AgAuTe4 (space group P2/c) by r²SCAN+rVV10 → E_f -0.08 eV/atom
TlSr2YCu2O7 (space group P4/mmm) by r2SCAN → E_f -2.10 eV/atom
ZnBeTe2 (space group Pmn21) by r²SCAN+rVV10 → E_f -0.47 eV/atom
CuInSiS4 (space group I-4) by r2SCAN → E_f -0.70 eV/atom
Mg2Ni3P (space group R-3m) by r2SCAN → E_f -0.48 eV/atom
YbH2 (space group Fm-3m) by r2SCAN → E_f -0.71 eV/atom [experimental value: YbH2 (Pnma): formation enthalpy = -182 kJ/mol]
ZnS2O7 (space group P-1) by r2SCAN → E_f -1.44 eV/atom
AgScTiS4 (space group Imma) by r2SCAN → E_f -1.47 eV/atom
CrSnO4 (space group C2/m) by r²SCAN+U → E_f -1.94 eV/atom
ZrSn3F10 (space group Cmcm) by r²SCAN+rVV10 → E_f -2.97 eV/atom
MgAs2O6 (space group P-31m) by r2SCAN → E_f -1.77 eV/atom
Y2Rh3Si5 (space group C2/c) by r2SCAN → E_f -1.03 eV/atom
Co3In2O8 (space group C2/m) by r²SCAN+U → E_f -1.40 eV/atom
NiPd2Te2 (space group Ibam) by r2SCAN → E_f -0.30 eV/atom
AgCuS (space group Pnma) by r2SCAN → E_f -0.18 eV/atom
CrSnAsO6 (space group P42nm) by r²SCAN+U → E_f -1.85 eV/atom
InAlO3 (space group Pnma) by r2SCAN → E_f -2.53 eV/atom
Bi6WO12 (space group R-3) by r²SCAN+rVV10 → E_f -1.59 eV/atom
V5S4 (space group I4/m) by r2SCAN → E_f -1.08 eV/atom
NaCeSe2 (space group R-3m) by r²SCAN+rVV10 → E_f -1.95 eV/atom
KY2CuS4 (space group Cmcm) by r2SCAN → E_f -1.93 eV/atom
PaOBr3 (space group C2/m) by r²SCAN+rVV10 → E_f -2.27 eV/atom
NaAuF4 (space group I4/mcm) by r2SCAN → E_f -1.92 eV/atom
NbBr4 (space group C2/m) by r²SCAN+rVV10 → E_f -1.06 eV/atom
Ho2MgSe4 spinel by r²SCAN+rVV10 → E_f -1.98 eV/atom
BeCr2O4 (space group Pnma) by r²SCAN+U → E_f -2.58 eV/atom
NiMnSe2 (space group P-3m1) by r2SCAN → E_f -0.63 eV/atom
Zn2Fe3CrO8 (space group R-3m) by r²SCAN+U → E_f -1.84 eV/atom
scheelite-type GdVO4 by r2SCAN → E_f -3.23 eV/atom
K2CuTaSe4 (space group Fddd) by r²SCAN+rVV10 → E_f -1.09 eV/atom
Fr2PdCl6 (space group Fm-3m) by r²SCAN+rVV10 → E_f -1.50 eV/atom
EuCu4P3 (space group P4/mmm) by r2SCAN → E_f -0.51 eV/atom